formula; symmetry; functional; bulk modulus [GPa]
As1 Nb3; Pm-3n; r2SCAN; 187